Simulation summary

[binary-encounter-Bethe (BEB) theory on Hartree-Fock orbitals with an ωB97M-V threshold] gaseous BCl3(OMe2), name: trichloro(dimethyl ether)boron (remark: not checked against measurements): total cross section for ionization by electron impact at 12 eV = 0.288 Å², total cross section for ionization by electron impact at 15 eV = 2.03 Å², total cross section for ionization by electron impact at 20 eV = 5.83 Å², total cross section for ionization by electron impact at 30 eV = 11.6 Å², total cross section for ionization by electron impact at 50 eV = 16.6 Å², total cross section for ionization by electron impact at 70 eV = 17.7 Å²
[binary-encounter-Bethe (BEB) theory on Hartree-Fock orbitals with an ωB97M-V threshold] gaseous ScH3, name: scandium trihydride (remark: not checked against measurements; Hartree-Fock's electronic state may differ from DFT's): total cross section for ionization by electron impact at 12 eV = 0.638 Å², total cross section for ionization by electron impact at 15 eV = 1.95 Å², total cross section for ionization by electron impact at 20 eV = 3.55 Å², total cross section for ionization by electron impact at 30 eV = 5.14 Å², total cross section for ionization by electron impact at 50 eV = 5.86 Å², total cross section for ionization by electron impact at 70 eV = 5.78 Å²
[binary-encounter-Bethe (BEB) theory on Hartree-Fock orbitals with an ωB97M-V threshold] gaseous GeF4(NHMe2), name: (dimethylamine)tetrafluorogermanium (remark: not checked against measurements): total cross section for ionization by electron impact at 12 eV = 0.00798 Å², total cross section for ionization by electron impact at 15 eV = 0.215 Å², total cross section for ionization by electron impact at 20 eV = 1.74 Å², total cross section for ionization by electron impact at 30 eV = 5.94 Å², total cross section for ionization by electron impact at 50 eV = 10.5 Å², total cross section for ionization by electron impact at 70 eV = 12.2 Å²
[binary-encounter-Bethe (BEB) theory on Hartree-Fock orbitals with an ωB97M-V threshold] gaseous ClNO, name: nitrosyl chloride (remark: not checked against measurements): total cross section for ionization by electron impact at 12 eV = 0.0573 Å², total cross section for ionization by electron impact at 15 eV = 0.731 Å², total cross section for ionization by electron impact at 20 eV = 1.84 Å², total cross section for ionization by electron impact at 30 eV = 3.64 Å², total cross section for ionization by electron impact at 50 eV = 5.34 Å², total cross section for ionization by electron impact at 70 eV = 5.82 Å²
[binary-encounter-Bethe (BEB) theory on Hartree-Fock orbitals with an ωB97M-V threshold] gaseous TiEtCl3, name: trichloro(ethyl)titanium (remark: not checked against measurements; Hartree-Fock's electronic state may differ from DFT's): total cross section for ionization by electron impact at 12 eV = 0.187 Å², total cross section for ionization by electron impact at 15 eV = 1.52 Å², total cross section for ionization by electron impact at 20 eV = 5.71 Å², total cross section for ionization by electron impact at 30 eV = 11.4 Å², total cross section for ionization by electron impact at 50 eV = 16.1 Å², total cross section for ionization by electron impact at 70 eV = 17.2 Å²
[binary-encounter-Bethe (BEB) theory on Hartree-Fock orbitals with an ωB97M-V threshold] gaseous Ca(O2CH)2, name: bis(formato)calcium (remark: not checked against measurements): total cross section for ionization by electron impact at 12 eV = 0.128 Å², total cross section for ionization by electron impact at 15 eV = 0.935 Å², total cross section for ionization by electron impact at 20 eV = 2.81 Å², total cross section for ionization by electron impact at 30 eV = 6.31 Å², total cross section for ionization by electron impact at 50 eV = 9.72 Å², total cross section for ionization by electron impact at 70 eV = 10.9 Å²
[binary-encounter-Bethe (BEB) theory on Hartree-Fock orbitals with an ωB97M-V threshold] gaseous SnCl(OMe), name: chloro(methoxo)tin (remark: not checked against measurements): total cross section for ionization by electron impact at 12 eV = 0.371 Å², total cross section for ionization by electron impact at 15 eV = 1.80 Å², total cross section for ionization by electron impact at 20 eV = 4.41 Å², total cross section for ionization by electron impact at 30 eV = 7.95 Å², total cross section for ionization by electron impact at 50 eV = 10.7 Å², total cross section for ionization by electron impact at 70 eV = 11.2 Å²
[binary-encounter-Bethe (BEB) theory on Hartree-Fock orbitals with an ωB97M-V threshold] gaseous RhFCl, name: chlorofluororhodium (remark: not checked against measurements; Hartree-Fock's electronic state may differ from DFT's): total cross section for ionization by electron impact at 12 eV = 0.256 Å², total cross section for ionization by electron impact at 15 eV = 1.06 Å², total cross section for ionization by electron impact at 20 eV = 2.80 Å², total cross section for ionization by electron impact at 30 eV = 5.45 Å², total cross section for ionization by electron impact at 50 eV = 7.79 Å², total cross section for ionization by electron impact at 70 eV = 8.46 Å²
[binary-encounter-Bethe (BEB) theory on Hartree-Fock orbitals with an ωB97M-V threshold] gaseous GeCl3(NH2), name: aminotrichlorogermane (remark: not checked against measurements): total cross section for ionization by electron impact at 12 eV = 0.114 Å², total cross section for ionization by electron impact at 15 eV = 1.32 Å², total cross section for ionization by electron impact at 20 eV = 4.63 Å², total cross section for ionization by electron impact at 30 eV = 9.31 Å², total cross section for ionization by electron impact at 50 eV = 13.2 Å², total cross section for ionization by electron impact at 70 eV = 14.0 Å²
[binary-encounter-Bethe (BEB) theory on Hartree-Fock orbitals with an ωB97M-V threshold] gaseous SF2Br, name: bromodifluorosulfur (remark: not checked against measurements): total cross section for ionization by electron impact at 12 eV = 0.100 Å², total cross section for ionization by electron impact at 15 eV = 0.694 Å², total cross section for ionization by electron impact at 20 eV = 2.11 Å², total cross section for ionization by electron impact at 30 eV = 4.65 Å², total cross section for ionization by electron impact at 50 eV = 7.11 Å², total cross section for ionization by electron impact at 70 eV = 7.90 Å²
[binary-encounter-Bethe (BEB) theory on Hartree-Fock orbitals with an ωB97M-V threshold] gaseous SnCl4(py), name: tetrachloro(pyridine)tin (remark: not checked against measurements): total cross section for ionization by electron impact at 12 eV = 0.266 Å², total cross section for ionization by electron impact at 15 eV = 3.05 Å², total cross section for ionization by electron impact at 20 eV = 8.96 Å², total cross section for ionization by electron impact at 30 eV = 17.5 Å², total cross section for ionization by electron impact at 50 eV = 24.7 Å², total cross section for ionization by electron impact at 70 eV = 26.2 Å²
[binary-encounter-Bethe (BEB) theory on Hartree-Fock orbitals with an ωB97M-V threshold] gaseous AlH3(OH2), name: aquatrihydridoaluminium (remark: not checked against measurements): total cross section for ionization by electron impact at 12 eV = 0.521 Å², total cross section for ionization by electron impact at 15 eV = 1.62 Å², total cross section for ionization by electron impact at 20 eV = 3.27 Å², total cross section for ionization by electron impact at 30 eV = 5.37 Å², total cross section for ionization by electron impact at 50 eV = 6.69 Å², total cross section for ionization by electron impact at 70 eV = 6.78 Å²
[binary-encounter-Bethe (BEB) theory on Hartree-Fock orbitals with an ωB97M-V threshold] gaseous RuO2Br, name: bromodioxoruthenium (remark: not checked against measurements; Hartree-Fock's electronic state may differ from DFT's): total cross section for ionization by electron impact at 12 eV = 0.306 Å², total cross section for ionization by electron impact at 15 eV = 1.37 Å², total cross section for ionization by electron impact at 20 eV = 3.38 Å², total cross section for ionization by electron impact at 30 eV = 6.49 Å², total cross section for ionization by electron impact at 50 eV = 9.20 Å², total cross section for ionization by electron impact at 70 eV = 9.94 Å²
[binary-encounter-Bethe (BEB) theory on Hartree-Fock orbitals with an ωB97M-V threshold] gaseous CHF2CH2, name: 2,2-difluoroethyl radical (remark: not checked against measurements): total cross section for ionization by electron impact at 12 eV = 0.109 Å², total cross section for ionization by electron impact at 15 eV = 0.297 Å², total cross section for ionization by electron impact at 20 eV = 1.01 Å², total cross section for ionization by electron impact at 30 eV = 2.90 Å², total cross section for ionization by electron impact at 50 eV = 4.99 Å², total cross section for ionization by electron impact at 70 eV = 5.80 Å²
[binary-encounter-Bethe (BEB) theory on Hartree-Fock orbitals with an ωB97M-V threshold] gaseous TaO(OH)3, name: trihydroxooxotantalum (remark: not checked against measurements; Hartree-Fock's electronic state may differ from DFT's): total cross section for ionization by electron impact at 12 eV = 0.0581 Å², total cross section for ionization by electron impact at 15 eV = 0.629 Å², total cross section for ionization by electron impact at 20 eV = 2.51 Å², total cross section for ionization by electron impact at 30 eV = 5.73 Å², total cross section for ionization by electron impact at 50 eV = 8.81 Å², total cross section for ionization by electron impact at 70 eV = 9.96 Å²
[binary-encounter-Bethe (BEB) theory on Hartree-Fock orbitals with an ωB97M-V threshold] gaseous RuOF2, name: difluorooxoruthenium (remark: not checked against measurements; Hartree-Fock's electronic state may differ from DFT's): total cross section for ionization by electron impact at 12 eV = 0.0687 Å², total cross section for ionization by electron impact at 15 eV = 0.286 Å², total cross section for ionization by electron impact at 20 eV = 1.14 Å², total cross section for ionization by electron impact at 30 eV = 3.34 Å², total cross section for ionization by electron impact at 50 eV = 5.64 Å², total cross section for ionization by electron impact at 70 eV = 6.60 Å²